Mn3HgS2Te2 [P3m1] | PBEsol | largest spin moment on one atom: 4.313 μB
Ga4InP2Sb3 [R3m], +1.5% biaxial strain in the (0001) plane | PET-OMat-S (machine-learned potential) | volume: 28.1 Å³/atom
In2Ga3AlAs6 [P3m1] | r²SCAN | volume: 24.6 Å³/atom
B6N5P [R32], at 1 GPa | rev-vdW-DF2 | volume: 10.0 Å³/atom
strontium nitride Sr2N [R-3m], +2.4% uniaxial strain along [0001], other dimensions held | PBEsol | lowest optical phonon at the zone centre (negative if imaginary): 99.75 cm⁻¹
B2AsSb [P-4m2] | MACE-MPA-0 (machine-learned potential) | elastic constant C44: 72.74 GPa | Poisson's ratio (Hill average): 0.310 | Vickers hardness (empirical estimate): 8.467 GPa | longitudinal speed of sound in a polycrystal: 6.000 km/s | transverse speed of sound in a polycrystal: 3.147 km/s | elastic Debye temperature: 415.8 K
Sn [P4/nmm], +2% uniaxial strain along [001] | LAK (remark: doubtful: it relaxed to a cell whose proportions differ from the given one's by over 8%) | density of states within about 0.4 eV of the Fermi level: 0.589 states/eV per atom | highest zone-centre vibration of the computed cell: 96.00 cm⁻¹ | uniaxial stress, positive in tension: 1.750 GPa
Ni8GeSi3 [Imm2], at 4 GPa | r²SCAN | volume: 10.7 Å³/atom
platinum palladium cobalt silicide Pt2PdCoSi4 [Pm] | PBE | density of states within about 0.2 eV of the Fermi level: 0.280 states/eV per atom
Cu3AsSe4 [I-42m], -0.75% uniaxial strain along [001] | PET-OMat-S (machine-learned potential) | volume: 22.0 Å³/atom
AuSi2Sb2 [C2/c] | PBE | density of states within about 0.2 eV of the Fermi level: 0.344 states/eV per atom
tantalum manganese silicide Ta6Mn16Si7 [R-3m] | PBE | lattice constant a: 8.040 Å | lattice constant c: 19.60 Å
lanthanum yttrium aluminum oxide La2YAlO6 [R-3] | SevenNet-0+D3(BJ) (machine-learned potential) | formation energy: -3.45 eV/atom
barium yttrium gallium sulfide Ba2YGaS5 [Cmc21], -1.5% biaxial strain in the (010) plane, other dimensions held | PBE | theoretical band gap: 1.74 eV
Ge2Sb2Se2Te3 [Cm], +1.5% uniaxial strain along [100] | r²SCAN (remark: doubtful: the gap is so narrow that the bands may be crossed or inverted) | theoretical smallest direct gap: 0.191 eV
HgPbSeTe [P3m1] | HSE06@PBE (remark: doubtful: the step to a band edge, which was taken from another method's bands, may not hold here) | theoretical band gap: 0.19 eV